Calculated properties

According to RPBE-D3//r²SCAN+rVV10, BuSH adsorbed on amorphous SiO2 with 4.1 Si-CH3 per nm² (coverage 0.69 per nm², intact) (remark: not checked against measurements; one small patch, and a learned potential made the glass) has an adsorption energy (negative if bound) of -0.61 eV.